Calculated properties

4H-SiC in P63mc, O on C's site next to Sc on Si's site, in its lowest form at each charge
functional: DFT-r2SCAN
remark: not checked against measurements
relaxation volume (charge 0): 9.9 Å³
slope of the formation energy with tensile biaxial strain in the (001) plane (charge 0): -296 meV/%
slope of the formation energy with tensile strain under uniaxial stress along [100] (charge 0, minimum over orientations): -180 meV/%
slope of the formation energy with tensile strain under uniaxial stress along [100] (charge 0, maximum over orientations): -66 meV/%

monoclinic zirconia in P2₁/c, Ge atom occupying a Zr lattice site paired with a N atom occupying an O lattice site, ground-state structure at each charge state q
functional: DFT-r2SCAN
remark: not checked against measurements
relaxation volume (charge +1, Fermi level at the valence band top): -0.2 Å³
relaxation volume (charge +1, Fermi level at the conduction band bottom): -0.1 Å³
slope of the formation energy with tensile biaxial strain in the (001) plane (charge +1, Fermi level at the valence band top): 86 meV/%
slope of the formation energy with tensile strain under uniaxial stress along [100] (charge +1, Fermi level at the valence band top): 24 meV/%

hexagonal La2O3 in P-3m1, Ca on La's site next to a vacancy of La, in the lowest form on its migration path
functional: DFT-HSE06
remark: the pair may not be bound; a rival form or path lies close; not checked against measurements
relaxation volume (charge -4, Fermi level at the valence band top): 10.6 Å³
relaxation volume (charge -4, Fermi level at the conduction band bottom): 7.3 Å³

diamond cubic Si in Fd-3m, Al on Si's site next to Se on Si's site, in its lowest form at each charge
functional: DD-r²SCAN
relaxation volume (charge 0): 8.8 Å³
slope of the formation energy with tensile biaxial strain in the (001) plane (charge 0): -68 meV/%
slope of the formation energy with tensile strain under uniaxial stress along [110] (charge 0, minimum over orientations): -51 meV/%
slope of the formation energy with tensile strain under uniaxial stress along [110] (charge 0, maximum over orientations): -13 meV/%

o-hafnium oxide in Pca2₁, F atom occupying an O lattice site paired with an Y atom occupying a Hf lattice site, ground-state structure at each charge state q
functional: DFT-r2SCAN
remark: not checked against measurements
relaxation volume (charge +1, Fermi level at the valence band top): 7.4 Å³
relaxation volume (charge +1, Fermi level at the conduction band bottom): 9.1 Å³

cubic gallium arsenide, S atom occupying an As lattice site paired with the As vacancy, in the lowest-energy configuration along its migration path
functional: DFT-HSE06
remark: a rival form or path lies close; the same calculation in r2SCAN missed its lab check
relaxation volume (charge -2, Fermi level at the valence band top): -9.9 Å³
relaxation volume (charge -2, Fermi level at the conduction band bottom): -47.4 Å³

wurtzite gallium nitride in P6₃mc, Be atom occupying a Ga lattice site paired with a Zn atom occupying a Ga lattice site, ground-state structure at each charge state q
functional: DD-r²SCAN
remark: the pair may not be bound; not checked against measurements
relaxation volume (charge -2, Fermi level at the valence band top): -4.1 Å³
relaxation volume (charge -2, Fermi level at the conduction band bottom): -16.1 Å³
slope of the formation energy with tensile biaxial strain in the (001) plane (charge -2, Fermi level at the valence band top): 135 meV/%
slope of the formation energy with tensile strain under uniaxial stress along [100] (charge -2, Fermi level at the valence band top, minimum over orientations): 42 meV/%
slope of the formation energy with tensile strain under uniaxial stress along [100] (charge -2, Fermi level at the valence band top, maximum over orientations): 49 meV/%

wurtzite aluminum nitride in P6₃mc, Sc atom occupying an Al lattice site paired with a Zr atom occupying an Al lattice site, ground-state structure at each charge state q
functional: DFT-r2SCAN
remark: not checked against measurements
relaxation volume (charge 0): 17.4 Å³
slope of the formation energy with tensile biaxial strain in the (001) plane (charge 0): -379 meV/%
slope of the formation energy with tensile strain under uniaxial stress along [100] (charge 0, minimum over orientations): -155 meV/%
slope of the formation energy with tensile strain under uniaxial stress along [100] (charge 0, maximum over orientations): -112 meV/%